Computed values

Formula  System  Method  Remark  C_Q(¹⁷O) [MHz]
low-density amorphous InGaZnO4 (5.53 g/cm³)  O atom (bonded to 1 Ga and 2 Zn; to 2 Ga and 1 Zn without the defect; 3.55 Å from the defect) at interstitial H (charge -1; as a hydroxyl; nearest metals Zn at 2.3 Å, In at 2.6 Å, Zn at 2.9 Å, In at 2.9 Å and Ga at 2.9 Å)  LAK on r²SCAN geometries  such values missed their lab check; a learned potential made the glass; metals trap two of the electrons, and in HSE06 such forms are almost never as stable as charge +1  -4.21
amorphous In-Ga-Zn-O (In:Ga:Zn = 3:1:1)  O atom (bonded to 1 In and 2 Ga; 3.09 Å from the defect) at interstitial H (charge -1; as a hydroxyl; nearest metals Ga at 2.5 Å, In at 2.7 Å, In at 3.0 Å, In at 3.0 Å and In at 3.3 Å)  LAK on r²SCAN geometries  such values missed their lab check; a learned potential made the glass; it may ionize in a larger cell; metals trap two of the electrons, and in HSE06 such forms are almost never as stable as charge +1; includes a lasting rearrangement of the glass  5.08
amorphous In-Ga-Zn oxide (In:Ga:Zn = 5:1:3)  O atom (bonded to 3 In and 1 Zn; 2.56 Å from the defect) at an O vacancy (charge +2; the missing O was bonded to 3 In and 1 Ga; nearest metals In at 2.3 Å, In at 2.3 Å, Ga at 2.5 Å, In at 2.6 Å and In at 3.4 Å)  HSE06 on r²SCAN geometries  such values missed their lab check; a learned potential made the glass  3.89
amorphous In-Ga-Zn-O (In:Ga:Zn = 1:4:1)  O atom (bonded to 2 Ga and 1 Zn at 1.83 to 1.90 Å), undefected host, quenched structure no. 1  r²SCAN with semicore states  such values missed their lab check; a learned potential made the glass; the sign means little, as η is near 1  -4.86